First-principles data

compound & symmetry & system & functional & remark & result \\
\hline
BiSbTe$_{3}$ & - & As$_\text{Te}$ (next to 2 Bi and 4 Sb) in a sheet, 8.33% As & HSE06 & doubtful & total spin magnetic moment of the cell 0.500 μB; maximum local spin moment 0.088 μB \\
Ge$_{2}$SiN$_{4}$ & Imma & Al$_\text{Si}$, 1 in 4 & PBEsol & doubtful: the moment doesn't fit the electron count, so bands are partly filled on this k-mesh & total spin magnetic moment of the cell 0.845 μB; maximum local spin moment 0.057 μB \\
InScYN$_{3}$ & P3m1 & neutral V$_\text{In}$ (site 2 of 2), 36-atom cell & PBEsol & doubtful: the moment doesn't fit the electron count, so bands are partly filled on this k-mesh & total spin magnetic moment of the cell 1.936 μB; maximum local spin moment 0.250 μB \\
V$_{2}$MgO$_{6}$ & Amm2 & N$_\text{O}$ (1-fold site), 1 in 24 & PBEsol & - & total spin magnetic moment of the cell 1 μB; maximum local spin moment 0.447 μB \\
AlGa$_{2}$P$_{2}$As & P3m1 & neutral V$_\text{As}$, 24-atom cell & LAK & - & total spin magnetic moment of the cell 1 μB; maximum local spin moment 0.162 μB \\
KMgH3 & Pm-3m & neutral H vacancy, 40-atom cell & PBE+D3 & doubtful & total spin magnetic moment of the cell 0.000 μB; maximum local spin moment 0.000 μB \\
Ga$_{2}$SeS & P3m1 & As$_\text{Se}$ (site 2 of 2), 1 in 8 & LDA & doubtful: the moment doesn't fit the electron count, so bands are partly filled on this k-mesh & total spin magnetic moment of the cell 0.533 μB; maximum local spin moment 0.045 μB \\
ferroelectric orthorhombic ZrO$_{2}$ & - & N$_\text{O}$ (3-fold site), 6.25% N & r2SCAN & - & total spin magnetic moment of the cell 1 μB; maximum local spin moment 0.554 μB \\
GaP & R$\bar{3}$m & neutral Ga$_\text{P}$, 28-atom cell & HSE06 & doubtful & total spin magnetic moment of the cell 0.250 μB; maximum local spin moment 0.041 μB \\
Al$_{5}$GaN$_{6}$ & P31m & neutral V$_\text{N}$ (site 2 of 3), 36-atom cell & r²SCAN+D3(BJ) & - & total spin magnetic moment of the cell 1 μB; maximum local spin moment 0.204 μB \\
TiLi$_{2}$SiO$_{5}$ & P4/nmm & neutral Li$_\text{Ti}$, 36-atom cell & PBEsol & - & total spin magnetic moment of the cell 2.965 μB; maximum local spin moment 0.976 μB \\
NaGeTaO5 & C2/c & neutral Ta vacancy, 32-atom cell & PBEsol & - & total spin magnetic moment of the cell 5 μB; maximum local spin moment 0.949 μB \\
rubidium fluorosulfite & P2$_{1}$/m & H substituting for O, 25% H substitution & optB88-vdW & doubtful & total spin magnetic moment of the cell 0.200 μB; maximum local spin moment 0.079 μB \\
AlScSb$_{2}$ & R3m & Mg$_\text{Sc}$, 1 in 7 & HSE06 & doubtful & total spin magnetic moment of the cell 1 μB \\
Ge$_{3}$Si$_{3}$N$_{8}$ & Pm & Sb$_\text{Ge}$ (site 2 of 3), 1 in 6 & r2SCAN & - & total spin magnetic moment of the cell 1 μB; maximum local spin moment 0.211 μB \\
Si3GeO8 & R-3 & Sb substituting for Si, 1 in 6 & AM05 & doubtful: the moment doesn't fit the electron count, so bands are partly filled on this k-mesh & total spin magnetic moment of the cell 0.759 μB; maximum local spin moment 0.228 μB \\
Ga$_{5}$P$_{3}$AsSb & Cm & neutral V$_\text{P}$ (site 2 of 3), 30-atom cell & PBEsol & doubtful & total spin magnetic moment of the cell 0.249 μB; maximum local spin moment 0.031 μB \\
WO$_{3}$ & P$\bar{4}$2$_{1}$m & N$_\text{O}$ (next to 1 W), 4.17% N & HSE06 & - & total spin magnetic moment of the cell 1 μB; maximum local spin moment 0.540 μB \\
wurtzite CuI & P6$_{3}$mc & Cd$_\text{Cu}$, 1 in 18 & PBEsol & doubtful: the moment doesn't fit the electron count, so bands are partly filled on this k-mesh & total spin magnetic moment of the cell 0.745 μB; maximum local spin moment 0.195 μB \\
SnTi$_{2}$CdO$_{6}$ & R3 & vanadium substituting for Sn, 1 in 4 & PBE & - & total spin magnetic moment of the cell 3 μB; maximum local spin moment 2.319 μB \\
In$_{2}$ZnS$_{4}$ & - & Li$_\text{Zn}$ in a sheet, 1 in 4 & PBEsol & doubtful: the moment doesn't fit the electron count, so bands are partly filled on this k-mesh & total spin magnetic moment of the cell 0.741 μB; maximum local spin moment 0.113 μB \\
VCo$_{2}$Li$_{3}$O$_{6}$ & C2/m & neutral Vac$_\text{O}$ (next to 1 Co, 3 Li and 2 V), 24-atom cell & PBEsol & - & total spin magnetic moment of the cell 3.999 μB; maximum local spin moment 1.526 μB \\
Ba2ScTaO6 & Pmm2 & neutral O vacancy (site 4 of 5), 30-atom cell & PBE & doubtful: the moment doesn't fit the electron count, so bands are partly filled on this k-mesh & total spin magnetic moment of the cell 1.167 μB; maximum local spin moment 0.140 μB \\
Al$_{2}$GaInO$_{6}$ & R3 & Zn$_\text{Al}$ (site 2 of 2), 1 in 8 & PBEsol & - & total spin magnetic moment of the cell 0.999 μB; maximum local spin moment 0.090 μB \\